Calculated properties

CaPbMg4S6O24 (space group P-3, #147) by PBE => energy of mixing from CaMg2S3O12 and PbMg2S3O12 in the P63/m structure -2.844 meV/atom